DFT results

compound & space group & case & functional & remark & ⁷³Ge quadrupolar coupling constant [MHz] & N↑ − N↓ in the atom's Voronoi cell [electrons] \\
\hline
rutile GeO2 & P42/mnm & vacancy of Ge next to a vacancy of O, charge -1, spin 1/2, about Cs symmetry, nucleus: Ge with 6 O at 1.87 to 1.95 Å, 3.36 Å from the atom with the most spin & PBEsol on HSE06 geometries & - & 15.9 & -0.001 \\
quartz (SiO2) & P3_221, no. 154 & H-Ge pair (H_i–Ge_Si), charge 0, spin 1/2, about C1 symmetry, nucleus: Ge with 3 O at 1.74 to 1.80 Å, part of the defect and with the most spin & r2SCAN on HSE06 geometries & this charge is never the stable one & -15.6 & 0.527 \\